Simulation summary

[rev-vdW-DF2] reaction HCl* + O* → OH* + Cl* on Si-terminated ZrSi2(021) (axes c < a < b): Cl-H distance in the transition state (breaking bond) = 1.41 Å, H-O distance in the transition state (forming bond) = 1.42 Å, magnitude of the transition state's imaginary frequency (rigid slab) = 118 cm-1, net Bader charge on the adsorbate in the transition state = -1.50 e, zero-point correction to the forward barrier = -0.03 eV